Calculated properties

Calculations on beta-Si3N4 in P63/m (started as P63/m) with PET-OMAD-S (machine-learned potential) yield a ΔE relative to P31c of 2.95 meV/atom.